Formula & Space group & System & Method & Remark & Formation energy [eV] & experimental value \\
\hline
KH2N & P21/m & neutral N interstitial, 32-atom cell, from the pure elements & PET-OMat-S (machine-learned potential) & - & 1.56 & - \\
YGaAl2N4 & P3m1 & neutral O interstitial, 32-atom cell, from the pure elements & MACE-MPA-0+D3(BJ) (machine-learned potential) & - & -0.94 & - \\
zinc-blende GaP & #216 & neutral P vacancy defect (Vac$_\text{P}$), Ga-rich case, periodic cell with 32 atoms & DFT-PBEsol & - & 2.75 & - \\
rhombohedral Bi$_2$Te$_3$ & #166 & neutral antisite Bi on the Te sublattice (Bi$_\text{Te}$) (6-fold site), Te-rich case, periodic cell with 35 atoms & PBE+D3(BJ) & - & 1.83 & - \\
hexagonal Sc$_2$GaBi$_3$ & #187 & neutral native Ga interstitial (Ga$_\text{i}$), 24-site supercell, all Δμ = 0 relative to the elemental phases & DFT-PBE & - & 0.32 & - \\
monoclinic MgZn$_5$S$_6$ & #8 & neutral S vacancy defect (Vac$_\text{S}$) (site 4 of 6), 36-site supercell, all Δμ = 0 relative to the elemental phases & PBE+D3 & doubtful: it includes the strain energy of another functional's geometry & 4.06 & - \\
InGaNAs & R3m & neutral As-on-Ga antisite, 28-atom cell, from the pure elements & optB88-vdW & doubtful: it includes the strain energy of another functional's geometry & 2.35 & - \\
tetragonal TiNbRu$_2$ & #123 & neutral Ti vacancy defect (Vac$_\text{Ti}$), 32-site supercell, all Δμ = 0 relative to the elemental phases & DFT (LDA) & doubtful: it includes the strain energy of another functional's geometry & 2.43 & - \\
Sc2InAlN4 & Cm & neutral Sc-on-Al antisite, 32-atom cell, from the pure elements & DFT-PBE & - & -1.85 & - \\
orthorhombic PdSe$_2$ & - & neutral antisite Pd on the Se sublattice (Pd$_\text{Se}$), Pd-rich case, periodic cell with 24 atoms & rVV10 & - & 0.44 & - \\
rhombohedral CdHgSTe & #160 & neutral S vacancy defect (Vac$_\text{S}$), 28-site supercell, all Δμ = 0 relative to the elemental phases & DFT-PBEsol & doubtful & 1.59 & - \\
tetragonal Hf$_3$CN$_2$ & #139 & neutral O interstitial (O$_\text{i}$), 30-site supercell, all Δμ = 0 relative to the elemental phases & DFT-PBE & - & 0.39 & - \\
YSc2InN4 & I-4m2 & neutral Y vacancy, 32-atom cell, from the pure elements & DFT (LDA) & doubtful: it includes the strain energy of another functional's geometry & 9.61 & - \\
Al4TeSeS2 & - & neutral vacant S site (VS) (site 2 of 2) in a sheet, 32-atom cell, from the pure elements & DFT-r2SCAN & - & 3.48 & - \\
zinc-blende ZnO & - & neutral H interstitial (H$_\text{i}$), O-rich case, periodic cell with 32 atoms & DFT-PBE & doubtful & 0.98 & - \\
trigonal Nb$_4$CP$_3$ & #156 & neutral C vacancy defect (Vac$_\text{C}$) (site 2 of 2), 48-site supercell, all Δμ = 0 relative to the elemental phases & r²SCAN+rVV10 & doubtful: it includes the strain energy of another functional's geometry & 2.13 & - \\
KTaO3 & P4/mmm & neutral Ta vacancy, under -1% of biaxial strain in the (001) plane, 30-atom cell, from the pure elements & DFT-PBEsol & doubtful: it includes the strain energy of another functional's geometry & 18.42 & - \\
cubic Mn$_2$Co$_{21}$B$_6$ & #225 & neutral Co vacancy defect (Vac$_\text{Co}$) (12-fold site), 29-site supercell, all Δμ = 0 relative to the elemental phases & DFT-PBE & - & 0.94 & - \\
trigonal Ga$_2$AlAs$_3$ & #156 & neutral antisite Ga on the As sublattice (Ga$_\text{As}$) (next to 1 Al and 3 Ga), 54-site supercell, all Δμ = 0 relative to the elemental phases & DFT (LDA) & doubtful: it includes the strain energy of another functional's geometry & 2.07 & - \\
rutile-type CrO$_2$ & - & neutral O vacancy defect (Vac$_\text{O}$), Cr-rich case, periodic cell with 24 atoms & DFT-PBEsol & - & 0.38 & - \\
MoTe$_2$ & - & neutral Te vacancy defect (Vac$_\text{Te}$) (site 2 of 2) in a sheet, Te-rich case, periodic cell with 36 atoms & DFT-PBE & - & 1.74 & - \\
trigonal Te & P3221 & neutral Te vacancy, under +1% of biaxial strain in the (0001) plane, 27-atom cell, from the pure elements & MACE-MPA-0+D3(BJ) (machine-learned potential) & doubtful & 0.70 & Te (P3121): vacancy formation energy 0.8 eV (single crystal, approximate, from quenched-in acceptor concentration attributed to vacancies, quenching) \\
monoclinic TaNbO$_5$ & #11 & neutral O vacancy defect (Vac$_\text{O}$) (site 4 of 4), 28-site supercell, all Δμ = 0 relative to the elemental phases & DFT-PBE & - & 5.67 & - \\
hexagonal ZrTaB$_4$ & #191 & neutral Ta vacancy defect (Vac$_\text{Ta}$), 24-site supercell, all Δμ = 0 relative to the elemental phases & WC & doubtful: it includes the strain energy of another functional's geometry & 2.82 & - \\